{"compound": "amorphous HfO2 surface bearing 6.7 OH groups per nm²", "system": "tetraisopropoxohafnium adsorbed on a full inhibitor layer of bis(dimethylamino)dimethylsilane (bound by SiMe2(NMe2)2 + H* → SiC4H12N* + C2H7N; 1.7 per nm²), at a gas pressure of 10 Pa, in a 1.19 nm² simulation cell", "method": "transition-state theory on rev-vdW-DF2//r2SCAN+rVV10", "remark": "not checked against measurements; crowded by its periodic images; one patch of a glass that a learned potential made; with estimated vibrations", "log10(θ) at adsorption-desorption equilibrium for the intact molecule, 250 °C, reactions ignored": -8.5}
{"compound": "amorphous SiO2 with a methylated surface, used as a model of SiOCH, having 2.8 Si-CH3 and 1.4 OH per square nanometer", "system": "bis(N,N'-diisopropylacetamidinato)cobalt adsorbed on a full inhibitor layer of (dimethylamino)trimethylsilane (bound by SiMe3(NMe2) + H* → SiC3H9* + C2H7N; 0.7 per nm²), at a gas pressure of 10 Pa, in a 1.45 nm² simulation cell", "method": "transition-state theory on optB88-vdW//r2SCAN+rVV10", "remark": "not checked against measurements; one patch of a glass that a learned potential made; the slab may have a lower form; with estimated vibrations", "log10(θ) at adsorption-desorption equilibrium for the intact molecule, 250 °C, reactions ignored": -5.2}
{"compound": "bare copper(111)", "system": "bis(cyclopentadienyl)dimethylhafnium adsorbed on a full inhibitor layer of butanethiol (bound by BuSH → C4H9S* + ½ H2; 6.1 per nm²), less one molecule per cell,, at a gas pressure of 10 Pa, in a 1.48 nm² simulation cell", "method": "transition-state theory on optB88-vdW//r2SCAN+rVV10", "remark": "not checked against measurements; with estimated vibrations", "log10(θ) at adsorption-desorption equilibrium for the intact molecule, 250 °C, reactions ignored": -7.1}
{"compound": "bare TiN(100) surface", "system": "SiH3(NSi2H6) adsorbed on a full inhibitor layer of aniline (bound by aniline → C6H6N* + ½ H2; 4.5 per nm²), at a gas pressure of 10 Pa, in a 1.78 nm² simulation cell", "method": "transition-state theory on optB88-vdW//r2SCAN+rVV10", "remark": "not checked against measurements; its electronic state is in doubt; with estimated vibrations", "log10(θ) at adsorption-desorption equilibrium for the intact molecule, 250 °C, reactions ignored": -8.3}
{"compound": "Co native oxide surface model: wurtzite CoO(0001), 5.7 OH/nm², all bridging", "system": "MoCl5 adsorbed on a full inhibitor layer of 3-hexyne (bound by hexyne + H* → C6H11*; 2.8 per nm²), less one molecule per cell,, at a gas pressure of 10 Pa, in a 1.40 nm² simulation cell", "method": "transition-state theory on r2SCAN+rVV10", "remark": "not checked against measurements; with estimated vibrations", "log10(θ) at adsorption-desorption equilibrium for the intact molecule, 400 °C, reactions ignored": 0.0}
{"compound": "bare tungsten(110)", "system": "tris(dimethylamino)silane adsorbed on a full inhibitor layer of butanethiol (bound by BuSH → C4H9S* + ½ H2; 6.1 per nm²), less one molecule per cell,, at a gas pressure of 10 Pa, in a 1.48 nm² simulation cell", "method": "transition-state theory on rev-vdW-DF2//r2SCAN+rVV10", "remark": "not checked against measurements; the reference layer relaxed to a lower form; with estimated vibrations", "log10(θ) at adsorption-desorption equilibrium for the intact molecule, 250 °C, reactions ignored": -10.4}
{"compound": "amorphous MoO3 with 4.1 OH per nm² (a model of molybdenum's native oxide), carrying the product of Ru(cymene)(chd) → Ru(cymene)* + chd", "system": "H2 adsorbed, 1.46 nm² cell, gas at 10 Pa", "method": "transition-state theory on HSE06-D3(BJ)//r2SCAN+rVV10", "remark": "not checked against measurements; includes a rearrangement of the surface; one patch of a glass that a learned potential made; the precursor's own reaction is doubtful", "log10(θ) at adsorption-desorption equilibrium for the intact molecule, 250 °C, reactions ignored": -4.0}
{"compound": "a-Si3N4 slab terminated by NH2 (4.3 nm⁻²) and NH (4.3 nm⁻²)", "system": "Mo(C6H6)2 adsorbed on a full inhibitor layer of acetylacetone (enol) (bound by Hacac + NH2* → C5H7O2* + NH3; 3.4 per nm²), less one molecule per cell,, at a gas pressure of 10 Pa, in a 1.16 nm² simulation cell", "method": "transition-state theory on HSE06-D3(BJ)//r2SCAN+rVV10", "remark": "not checked against measurements; a structure isn't fully relaxed; one patch of a glass that a learned potential made; the slab has a lower form; with estimated vibrations", "log10(θ) at adsorption-desorption equilibrium for the intact molecule, 250 °C, reactions ignored": -6.4}
{"compound": "amorphous Al2O3 with 7.2 F per nm²", "system": "MoCl5 adsorbed on a full inhibitor layer of aniline (bound by aniline → aniline*; 0.9 per nm²), 1.11 nm² cell, gas at 10 Pa", "method": "transition-state theory on HSE06-D3(BJ)//r2SCAN+rVV10", "remark": "not checked against measurements; one patch of a glass that a learned potential made; the slab has a lower form; with estimated vibrations", "log10(θ) at adsorption-desorption equilibrium for the intact molecule, 400 °C, reactions ignored": -6.7}
{"compound": "amorphous Ta2O5 with 4.7 OH per nm², carrying the product of O-H* + MoO2(acac)2 → O-MoO2(acac)* + Hacac", "system": "H2 adsorbed, 1.27 nm² cell, gas at 10 Pa", "method": "transition-state theory on r2SCAN+rVV10", "remark": "not checked against measurements; one patch of a glass that a learned potential made; the precursor's own reaction is doubtful; the reference surface relaxed to a lower form; the slab has a lower form", "log10(θ) at adsorption-desorption equilibrium for the intact molecule, 250 °C, reactions ignored": -7.8}
{"compound": "bare Ru(0001)", "system": "H2 adsorbed on a full inhibitor layer of 2,2,6,6-tetramethyl-3,5-heptanedione (enol) (bound by Hthd → C11H19O2* + ½ H2; 1.9 per nm²), 1.57 nm² cell, gas at 10 Pa", "method": "transition-state theory on optB88-vdW//r2SCAN+rVV10", "remark": "r2SCAN+rVV10 missed its lab check on layers' densities and losses", "log10(θ) at adsorption-desorption equilibrium for the intact molecule, 250 °C, reactions ignored": -6.7}
{"compound": "bare cobalt(0001)", "system": "H2O adsorbed on a full inhibitor layer of (dimethylamino)trimethylsilane (bound by SiMe3(NMe2) → SiC5H14N* + ½ H2; 2.0 per nm²), at a gas pressure of 10 Pa, in a 1.47 nm² simulation cell", "method": "transition-state theory on optB88-vdW//r2SCAN+rVV10", "remark": "r2SCAN+rVV10 missed its lab check on layers' densities and losses", "log10(θ) at adsorption-desorption equilibrium for the intact molecule, 250 °C, reactions ignored": -6.5}
{"compound": "disordered RuO2 layer on Ru(0001), with 3.8 OH per nm² (a model of ruthenium's native oxide)", "system": "bis(ethylcyclopentadienyl)ruthenium adsorbed on a full inhibitor layer of butylphosphonic acid (bound by BuPO3H2 + OH* → PC4H10O3* + H2O; 3.8 per nm²), less one molecule per cell,, at a gas pressure of 10 Pa, in a 1.57 nm² simulation cell", "method": "transition-state theory on rev-vdW-DF2//r2SCAN+rVV10", "remark": "not checked against measurements; its electronic state is in doubt; one patch of a glass that a learned potential made; the reference layer relaxed to a lower form; with estimated vibrations", "log10(θ) at adsorption-desorption equilibrium for the intact molecule, 250 °C, reactions ignored": -7.7}
{"compound": "bare C54-phase TiSi2(001)", "system": "H2 adsorbed on a full inhibitor layer of butanethiol (bound by BuSH → C4H9S* + H*; 5.1 per nm²), at a gas pressure of 10 Pa, in a 1.57 nm² simulation cell", "method": "transition-state theory on optB88-vdW//r2SCAN+rVV10", "remark": "r2SCAN+rVV10 missed its lab check on layers' densities and losses; the slab has a lower form", "log10(θ) at adsorption-desorption equilibrium for the intact molecule, 250 °C, reactions ignored": -6.8}
{"compound": "bare platinum(111)", "system": "MoCl5 adsorbed on a full inhibitor layer of butylphosphonic acid (bound by BuPO3H2 → PC4H10O3* + ½ H2; 4.8 per nm²), less one molecule per cell,, at a gas pressure of 10 Pa, in a 1.67 nm² simulation cell", "method": "transition-state theory on rev-vdW-DF2//r2SCAN+rVV10", "remark": "not checked against measurements; the reference layer relaxed to a lower form; with estimated vibrations", "log10(θ) at adsorption-desorption equilibrium for the intact molecule, 400 °C, reactions ignored": -4.5}